When Fm-3m YSb(100) on Fm-3m CaO(100), fit 2 is calculated with r2SCAN+rVV10 with HSE06 band edges (remark: this method failed a lab check: a barrier's change between two metals on one substrate), the electron injection barrier is 2.34 eV and the hole injection barrier is 2.98 eV.

We ran r²SCAN on KBeAs in P63/mmc and found that its B0 is 43 GPa.

We ran r2SCAN+rVV10 on Sc5Ti6B10C6 in P-3m1 and found that its magnetic moment per atom is 0.0 μB/atom.

We ran r²SCAN on a D03 TaW3(331) slab and found that its E_surf is 3.7 J/m^2.

When the Nb(110) [Im-3m]/CaF2(111) [Fm-3m] interface is calculated with r2SCAN+rVV10 (remark: this method failed a lab check: work of separation), the W_sep is 0.540 J/m^2.

We ran r²SCAN on Ta2N3Cl in C2/m and found that its average volume per atom is 16 Å³/atom.

We ran r2SCAN+rVV10 on the Zn(0001) [P63/mmc]/SrO(100) [Fm-3m] interface (remark: this method failed a lab check: work of separation) and found that its W_sep is 0.751 J/m^2.

We ran r2SCAN+rVV10 on the K(110) [Im-3m]/MgO(100) [Fm-3m] interface, coincidence cell 2 and found that its minimum atom–atom distance between film and substrate is 3.58 angstrom and its interface dipole barrier is 0.477 eV.

When YOs4Si2 in P42/mnm (partner: sapphire(0001)) is calculated with r²SCAN, the r2SCAN work of adhesion Wad to α-Al₂O₃(0001) is 2.07 J/m^2 and the Wad/W_coh on α-Al2O3(0001) (r2SCAN) is 0.36.

We ran r2SCAN with hybrid band edges on amorphous P2Zr2O9 in contact with 4H-SiC (remark: a learned potential made the glass; this method failed a lab check: barrier for electrons) and found that its electron injection barrier is 1.89 eV.

When Mn3CoNi2 in P4/mmm is calculated with r²SCAN, the magnetic moment per atom is 2.3 μB/atom.

We ran r2SCAN+rVV10 on the 2D heterostructure PtTeS/W0.75Mo0.25S2 and found that its interlayer adhesion energy is 16.6 meV/Å², its vdW gap width is 3.31 angstrom and its interfacial dipole step ΔV is 0.136 eV.

When Nb(110) on BaO(001) (rock salt structure) is calculated with r2SCAN+rVV10 (remark: this method failed a lab check: a work of adhesion's change between two substrates), the W_sep is 1.30 J/m^2, the work of adhesion (limited to the metal's work of cohesion) is 1.30 J/m^2 and the Young–Dupré contact angle is 118 deg.

When a film of Tl on Si(111) is calculated with r2SCAN with HSE06 band edges, the electron injection barrier is 0.739 eV and the hole injection barrier is 0.380 eV.

When Y3Co2Te2 in P-3m1 is calculated with r2SCAN+rVV10, the B0 is 75 GPa.

We ran r2SCAN+rVV10 on the K2S(110) [Fm-3m]/BN(110) [F-43m] interface and found that its W_sep is 0.696 J/m^2, its minimum atom–atom distance between film and substrate is 2.09 angstrom and its interface dipole barrier is -2.87 eV.

We ran r2SCAN+rVV10 on the MgF2(100) [P42/mnm]/GdTaO4(010) [P2/c] interface and found that its W_sep is 1.40 J/m^2, its minimum atom–atom distance between film and substrate is 2.09 angstrom and its interface dipole barrier is 0.847 eV.

We ran r2SCAN+rVV10 on P63/mmc Co(0001) on Im-3m W(110), fit 2 and found that its W_sep is 5.47 J/m^2, its minimum atom–atom distance between film and substrate is 2.54 angstrom and its work function of Co minus that of W is 0.0602 eV.

When Fm-3m RbF(100) on R3m BaTiO3(11-20) is calculated with r2SCAN+rVV10, the W_sep is 0.394 J/m^2, the minimum atom–atom distance between film and substrate is 2.59 angstrom and the interface dipole barrier is -1.95 eV.

We ran r2SCAN+rVV10 on P63/mmc WS2(0001) on Fm-3m K2Pt(111) and found that its W_sep is 0.349 J/m^2, its minimum atom–atom distance between film and substrate is 3.29 angstrom and its interface dipole barrier is 1.48 eV.

When Na3CuTa4O12 in P42/nmc is calculated with r²SCAN, the elastic shear modulus is 105 GPa and the elastic modulus is 261 GPa.

We ran r2SCAN+rVV10 with HSE06 band edges on Fm-3m LiCl(100) on I4/mmm CaO2(001) and found that its barrier height for holes going from LiCl to CaO2 is -1.22 eV and its barrier height for electrons going from CaO2 to LiCl is 1.56 eV.

When the Ni(100) [Fm-3m]/ZrO2(001) [P42/nmc] interface is calculated with r2SCAN+rVV10, the minimum atom–atom distance between film and substrate is 1.98 angstrom and the interface dipole barrier is 0.499 eV.

We ran r2SCAN+rVV10 on YVO4(100) with a Re(0001) overlayer and found that its interfacial spacing d is 1.91 angstrom.

When the ZnSe(100) [F-43m]/YCuS2(100) [Pnma] interface is calculated with r2SCAN+rVV10, the W_sep is 0.545 J/m^2, the minimum atom–atom distance between film and substrate is 2.30 angstrom and the interface dipole barrier is 0.0237 eV.

When Hf3B4C in R-3m is calculated with r2SCAN+rVV10, the magnetic moment per atom is 0.0 μB/atom.

When P42/mnm MgF2(101) on R-3m LiRhO2(0001) is calculated with r2SCAN+rVV10 with HSE06 band edges, the barrier height for holes going from MgF2 to LiRhO2 is -6.36 eV and the barrier height for electrons going from LiRhO2 to MgF2 is -0.107 eV.

When zinc-blende magnesium sulphide is calculated with r²SCAN, the B0 is 60 GPa. Experimentally, MgS (Fm-3m) has a bulk modulus of 78.9 GPa.

We ran PBEsol on LaPtBeO in P4/nmm and found that its average volume per atom is 17 Å³/atom.

When a GeTe(11-20) [R3m]/Al4C3(0001) [R-3m] stack is calculated with r2SCAN+rVV10 with HSE06 band edges, the barrier height for holes going from GeTe to Al4C3 is 0.725 eV and the barrier height for electrons going from Al4C3 to GeTe is -0.713 eV.

When the TiAlN2(001) [P4/mmm] [rock salt (100)]/Co2MnSi(111) [Fm-3m] interface is calculated with r2SCAN+rVV10, the W_sep is 3.70 J/m^2, the minimum atom–atom distance between film and substrate is 1.98 angstrom and the work function of TiAlN2 minus that of Co2MnSi is -2.33 eV.

When 1L-HfS2 in contact with TiS2 is calculated with r2SCAN+rVV10 with HSE06 band edges (remark: this method failed a lab check: a barrier's change between two contacts, against spectra), the electron injection barrier is 0.935 eV and the hole injection barrier is 1.12 eV.